Task: estimate the LAK + Boltzmann transport result for face-centered cubic Al(100) with one adsorbed Cl atom in each surface cell (slab cell with in-plane area A = 128 Å^2) (remark: the same calculation in r2SCAN missed its lab check).
Answer: drift-momentum loss fraction 1 − p on electron scattering (specular = 0) 0.136, Δρ·d per surface, thick-film limit 1.57 μΩ cm nm, diffuse surface scattering cross section per defect 8.6 Å² and Δ(ρt) relative to the clean surface, per defect per nm² 1.00 μΩ cm nm

Q: What does r2SCAN+rVV10 with PBEsol's Born charges and ε∞ give for a (110) MgO/CaO superlattice in the rock-salt structure (2 and 2 cation planes in turn, stress-free, space group Pmmn, pseudocubic axes a ≤ b, single domain at 0 K and fixed strain) (remark: not checked against measurements; r2SCAN+rVV10 misses the rise in permittivity seen in real (Be,Mg)O films)?
A: The εr (E ⊥ layers, between ±1 MV/cm) is 11.9, the out-of-plane polarisation induced by a field of 1 MV/cm is 0.97 μC/cm2 and the dielectric energy density under a field of 1 MV/cm applied normal to the layers is 0.48 J/cm³.

Task: estimate the r2SCAN+rVV10 result for Ni(110).
Answer: E_vac − EF 4.40 eV

Task: estimate the CCSD(T)//ωB97X-D3(BJ) result for the gas-phase ion-pair formation e⁻ + SiCl2(SMe2) → SiCl(SMe2)⁺ + Cl⁻ + e⁻ (remark: not checked against measurements).
Answer: thermodynamic energy threshold E_thr at 0 K 6.91 eV

Q: What does transition-state theory on HSE06-D3(BJ)//r2SCAN+rVV10 give for the reaction butanal → C4H7O* + H* (as an enolate) on hydroxylated monoclinic ZrO2 (-111) surface with a bridging OH density of 4.5 nm⁻² (supercell area 1.33 nm², p_gas = 10 Pa) (remark: r2SCAN+rVV10 missed its lab check on sticking probabilities; includes a rearrangement of the surface; with estimated vibrations)?
A: The log10[k(250 °C)/s⁻¹] for the adsorbed precursor state reacting is 7.4.

Q: What does transition-state theory on r2SCAN+rVV10 give for the reaction Si-CH3 + HF → Si-F + CH4 of one molecule with one Si-CH3 bond in hydrogenated amorphous silicon carbide (SiC:H) with 42% H (modelled as Si40C44H60) (at one 1.88 Å bond picked as typical, with the attacked Si bonded to 1 H and 3 C, and the leaving C to 3 H and 1 Si at angles of 109°, 111° and 115° to the bond) (remark: not checked against measurements; the glass is a bond-switching model; may be several orders of magnitude too high; no tunnelling or back reaction)?
A: The log10 of the first-order rate constant in s⁻¹ at 25 °C for a molecule adjacent to the bond is -8.6 and the log10 of the rate in s⁻¹, normalized per bond, at the equilibrium gas loading for 1 bar and 25 °C is -18.6.

Task: estimate the r2SCAN+rVV10 result for sphalerite-structure AlN:(Mg,Ti) with 16.7 at.% Mg and 16.7 at.% Ti relative to all cations (unstressed, disorder represented by a single Al32Mg8Ti8N48 quasirandom cell).
Answer: volume per cation site 22.09 Å³

Q: What does HSE06-D3(BJ)//r2SCAN+rVV10 give for the reaction Si-H* + aniline → Si-NHPh* + H2 on hydrogen-terminated 4H-SiC(0001) surface with one H bonded to each topmost Si (cell footprint 0.98 nm²) (remark: not checked against measurements; on the hexagonally stacked one of this polytype's two terraces)?
A: The ΔE_rxn (separated reactants → adsorbed products) is -0.45 eV, the E(separated products) − E(separated reactants) is -0.38 eV and the gaseous product desorption energy is 0.07 eV.

Task: estimate the HISS result for an O vacancy holding one H in amorphous In-Sn-Zn oxide (In:Sn:Zn = 3:1:2) (Fermi level at the conduction band minimum, against ½O2 and ½H2) (remark: a learned potential made the glass; not checked against measurements).
Answer: std. dev. of formation energy over sites, q = +1 0.38 eV

Task: estimate the RPBE on rescaled r2SCAN geometries result for a suspended (110)-oriented film, 0.69 nm in thickness, of cubic Pt-Al compound PtAl (space group P213, cubic) (12 atomic layers thick, Al outermost and Al/Pt second on each side, 0.65 Å apart before relaxation, current in the [001] direction at 300 K) (remark: not checked against measurements).
Answer: ballistic electrical conductance per unit width with a rigid -0.2 eV shift of the Fermi level 4.88 G₀/nm, ballistic electrical conductance per unit width with a rigid -0.1 eV shift of the Fermi level 4.51 G₀/nm, ballistic electrical conductance per unit width with a rigid +0.1 eV shift of the Fermi level 4.82 G₀/nm and ballistic electrical conductance per unit width with a rigid +0.2 eV shift of the Fermi level 4.18 G₀/nm

Q: What does r²SCAN give for an O vacancy in a sandwich of amorphous Al2O3 between TaN(001) electrodes (mixed Al/Ta site (2 Al, 1 Ta), 1.9 Å from the electrode's outermost plane at interface 1, 8.0×10¹³ cm⁻²) (remark: one site in one model)?
A: The minimum Al–Ta separation across the vacancy is 2.89 angstrom.

Task: estimate the PBE0-D3(BJ) on r2SCAN+rVV10 geometries result for one Ar atom in Al2SiO5 in the amorphous state (remark: not checked against measurements; a learned potential made the glass; in some cells counted from a lower form of the glass).
Answer: ΔE_sol (free gas → lowest-energy site, negative if exothermic, median over 5 cells) 0.34 eV

Q: What does RPBE//rev-vdW-DF2 give for H elimination from cyclo[CH2CH2CH2CHCHCH]* on Ru(10-15) to give chd* + H* (chd: 1,3-cyclohexadiene) (remark: not checked against measurements)?
A: The surface reaction energy ΔE, each adsorbate in its own cell is -0.31 eV.

Q: What does B3LYP-D4/C-PCM give for the first transition state in the aqueous cleavage of the Si-N bond of Si(OH)3-NH2 (a cluster model of silicon nitride) by water (helped by H2PO4⁻) (3 further explicit waters, etchant at 1 mol/L, associative path; at this point: Si-O forms and 2 H transfers)?
A: The Si–N distance to the leaving group is 1.940 angstrom, the imaginary frequency magnitude is 589 cm^-1, the length of the forming Si–O bond is 1.985 angstrom and the angle between the incoming and leaving groups at the reaction center is 175 degrees.

Task: estimate the r²SCAN result for the H-O interstitial pair in cubic copper (Cu) (space group Fm-3m, cubic) (cell with 108 lattice sites, solute–solute distance 3.60 Å, 1 bridging host atom, H 6-fold and O 6-fold coordinated to Cu) (remark: not checked against measurements).
Answer: E_bind (> 0 attractive, < 0 repulsive) -0.066 eV

Task: estimate the transition-state theory on rev-vdW-DF2//r2SCAN+rVV10 result for the reaction BuSH → C4H8* + HS* + H* (in which further bonds part too; BuSH = butanethiol) on pristine Si–Co–Si trilayer-terminated CoSi2(111) (supercell area 1.10 nm², p_gas = 10 Pa) (remark: this method missed its lab check on sticking probabilities; a by-product's leaving isn't counted; a structure isn't fully relaxed; other bonds change too; the product can fall back, so it assumes a further step that takes 1 s; with estimated vibrations).
Answer: log10(net TOF / s⁻¹) at 150 °C, without competing reactions -0.4, log10(net TOF / s⁻¹) at 250 °C, without competing reactions -3.0, log10(net TOF / s⁻¹) at 350 °C, without competing reactions -4.8 and log10(net TOF / s⁻¹) at 450 °C, without competing reactions -6.1

Task: estimate the transition-state theory on ωB97M-V//r2SCAN+rVV10 result for Mo(C6H6)2 adsorbed on a-Al2O3 with a surface OH coverage of 7.2 per nm² (supercell area 1.11 nm², p_gas = 10 Pa) (remark: not checked against measurements; a structure isn't fully relaxed; one patch of a glass that a learned potential made; the slab has a lower form).
Answer: log10 θ_mol,eq (fractional, non-reactive) at 250 °C -3.9

Task: estimate the ωB97M-V//ωB97X-D3(BJ) result for formation of the I⁺ fragment ion from gaseous AlBrI⁺ by neutral loss of AlBr (remark: not checked against measurements).
Answer: dissociation energy D_0 4.39 eV

Task: estimate the r²SCAN result for a three-coordinated Si dangling-bond site (all three neighbours O) near the interface of SiO2 on a Si(001) substrate, interface model 3 (3.6 Å into the amorphous SiO2 from interface 2, total charge 0, reaction: Si• + H2 → Si-H + H) (remark: one path at one site in one model; the same calculation in HSE06 missed its lab check).
Answer: barrier for the forward reaction 0.46 eV, reverse activation energy 0.07 eV and ΔE_rxn 0.39 eV

Task: estimate the HSE06 on r2SCAN geometries result for an O atom (bonded to 1 Ga and 2 Zn; to 1 Ga and 3 Zn without the defect; 2.58 Å from the defect) at interstitial H (charge +1; as a hydroxyl; nearest metals Ga at 2.4 Å, Ga at 2.5 Å, Zn at 2.8 Å, Zn at 2.9 Å and Zn at 3.3 Å) in a-GaZnO (Ga:Zn = 2:1) (remark: such values missed their lab check; a learned potential made the glass; includes a lasting rearrangement of the glass).
Answer: C_Q(¹⁷O) 5.13 MHz

Q: What does r2SCAN ΔSCF give for an O atom (neighbours Zn at 1.94 Å (which has 4 O), Zn at 1.95 Å (5 O), Zn at 1.97 Å (4 O), In at 2.08 Å (6 O)) in amorphous InGaZnO_x (In/Ga/Zn molar ratio 1/3/6) (pristine structure from quench run 2) (remark: not checked against measurements; a learned potential made the glass)?
A: The O 1s BE shift vs. mean O BE of the defect-free film is -0.40 eV.

Task: estimate the r2SCAN on r2SCAN+rVV10 geometries result for the Zr-on-Hf substitutional defect at a head-to-tail 90° domain wall parallel to (011) in polar o-phase (Pca21) Hf0.5Zr0.5O2 (a twin that exchanges b and c, by the operation (a,c,b), cations ordered in planes that alternate along a, charge 0, defect at (0, 0, 0) of the non-polar parent's cell, one defect per 75 Å² of wall, wall moving with oxygen staying in its cation tetrahedron) (remark: not checked against measurements).
Answer: energy barrier for the domain wall to step through the defect in the easier direction 0.049 eV, migration barrier for the domain-wall step through the defect, harder direction 0.062 eV, maximum cumulative energy rise as the domain wall passes the defect, easier direction 0.064 eV, maximum cumulative energy rise as the domain wall passes the defect, harder direction 0.066 eV and barrier to domain-wall motion in the defect-free reference, same wall area 0.054 eV

Q: What does PBE0-D3(BJ) give for gaseous Ge(SiMe3)Cl3?
A: The total dipole moment is 4.96 D, the E_HOMO is -8.04 eV, the calculated HOMO–LUMO gap is 6.88 eV, the zero-point energy (ZPE) is 304.3 kJ mol⁻¹, the S°(298 K) is 490 J/(mol K) and the harmonic frequency of the mode with the highest IR intensity is 864 cm^-1.

Q: What does BEEF-vdW on rev-vdW-DF2 geometries give for an ordered monolayer of the carboxylic acid C9H18O2 (R-COOH → RCOO* + ½ H2, R = octyl) on bare Mo(110) (3.58 molecules per nm², 1 per cell) (remark: not checked against measurements; a carboxylate has bent over, and binds through its carbon too)?
A: The per-molecule reaction energy ΔEr (from the uncoated surface and gaseous reactant, ΔEr < 0 favorable) is -2.31 eV.

Q: What does LAK on r2SCAN geometries give for a Ga atom (neighbours O at 1.82, 1.85, 1.89 and 1.95 Å; nearest metal Ga at 3.03 Å; 2.82 Å from the defect) at interstitial H (charge 0; as H on metal; nearest metals Zn at 1.7 Å, Ga at 2.2 Å, Zn at 2.8 Å, Ga at 2.8 Å and Ga at 3.0 Å) in amorphous InGaZnO4 (remark: a learned potential made the glass; the isotropic part lacks core polarization; this form is never the stable one in HSE06)?
A: The a_iso for ⁶⁹Ga is -63.3 MHz, the ⁶⁹Ga hyperfine tensor principal component with the smallest absolute value is -60.4 MHz, the ⁶⁹Ga hyperfine principal value (intermediate in magnitude) is -64.2 MHz and the ⁶⁹Ga HFC tensor principal value of greatest magnitude is -65.2 MHz.

Q: What does ωB97M-V//ωB97X-D3(BJ) give for gaseous GaMeI2 (name: diiodo(methyl)gallium) (remark: not checked against measurements)?
A: The IP_ad is 8.99 eV and the adiabatic electron affinity Eea is 1.46 eV.

Task: estimate the r²SCAN result for hexagonal Ta5N6 (tantalum nitride) (space group P63/mcm, hexagonal) (at the r2SCAN equilibrium geometry).
Answer: (ρ₀λ)_a, constant mean free path 21.2 ×10⁻¹⁶ Ω m², resistivity–mean free path product for transport along c, constant-λ approximation 13.6 ×10⁻¹⁶ Ω m² and ρ×λ figure of merit (constant mean free path, from the isotropic average of the conductivity tensor) 17.9 ×10⁻¹⁶ Ω m²

Task: estimate the ωB97M-V//ωB97X-D3(BJ) result for WCl6 + Al(CH3)3 → W(CH3)Cl5 + Al(CH3)2Cl (gas-phase ligand exchange).
Answer: Eckart κ(T) for the highest transition state at T = 100 °C 1, Eckart κ(T) for the highest transition state at T = 200 °C 1, Eckart κ(T) for the highest transition state at T = 300 °C 1 and Eckart κ(T) for the highest transition state at T = 400 °C 1

Task: estimate the transition-state theory with Eckart tunneling on PBE0-D3(BJ)//ωB97X-D3(BJ) result for the gas-phase ligand exchange Mo(CH2CHCH2)Cp(CO)2 + BH3 → MoHCp(CO)2 + BH2CH2CHCH2 (remark: not checked against measurements).
Answer: log₁₀ of the rate coefficient in cm³ molecule⁻¹ s⁻¹ at 100 °C in the high-pressure limit -24.3, log₁₀ of the rate coefficient in cm³ molecule⁻¹ s⁻¹ at 200 °C in the high-pressure limit -20.5, log₁₀ of the rate coefficient in cm³ molecule⁻¹ s⁻¹ at 300 °C in the high-pressure limit -18.1 and log₁₀ of the rate coefficient in cm³ molecule⁻¹ s⁻¹ at 400 °C in the high-pressure limit -16.7

Q: What does scalar-relativistic Hartree-Fock give for an isolated pair of neutral Li and Ne atoms (lowest electronic state found, head-on collision, by centre-of-mass energy) (remark: not checked against measurements)?
A: The distance of closest approach at 1 eV is 1.477 angstrom, the distance of closest approach at 3 eV is 1.234 angstrom, the distance of closest approach at 10 eV is 0.994 angstrom, the distance of closest approach at 30 eV is 0.780 angstrom, the distance of closest approach at 100 eV is 0.529 angstrom and the distance of closest approach at 300 eV is 0.3117 angstrom.

Task: estimate the HSE06 on r2SCAN geometries result for a Zn atom (bonded to 4 O; 3.56 Å from the defect) at interstitial H (charge +1; as a hydroxyl; nearest metals Ga at 2.4 Å, Zn at 2.5 Å, Zn at 2.6 Å, Zn at 3.1 Å and Ga at 3.2 Å) in amorphous InGaZnO_x (In/Ga/Zn molar ratio 5/1/3) (remark: such values missed their lab check; a learned potential made the glass; includes a lasting rearrangement of the glass).
Answer: C_Q(⁶⁷Zn) 42.9 MHz

Q: What does optB88-vdW//rev-vdW-DF2 give for an adsorbed layer of CHC on Si-terminated Mo5Si3(110) (1.01 nm² of surface per periodic cell) (remark: not checked against measurements; the surface itself rearranges)?
A: The adsorbate formation energy averaged over the layer, 7.0 nm⁻², with chemical potentials set by CH4(g) and H2(g) is 3.33 eV, the adsorbate formation energy averaged over the layer, 8.0 nm⁻², with chemical potentials set by CH4(g) and H2(g) is 3.41 eV, the adsorbate formation energy averaged over the layer, 9.0 nm⁻², with chemical potentials set by CH4(g) and H2(g) is 3.51 eV, the adsorbate formation energy averaged over the layer, 9.9 nm⁻², with chemical potentials set by CH4(g) and H2(g) is 3.61 eV and the adsorbate formation energy averaged over the layer, 11.9 nm⁻², with chemical potentials set by CH4(g) and H2(g) is 3.81 eV.